C14H10BrN3O3 (P1) | r2SCAN+rVV10 | average C Bader charge 0.16 e | average H Bader charge 0.14 e | average O Bader charge -0.75 e | average N Bader charge -0.44 e | average Br Bader charge -0.07 e
Sm$_3$Co$_{11}$B$_4$ (P6/mmm, #191) | r²SCAN | average QTAIM atomic volume of Sm 16.1 Å3 | average QTAIM atomic volume of Co 12.2 Å3 | average QTAIM atomic volume of B 8.4 Å3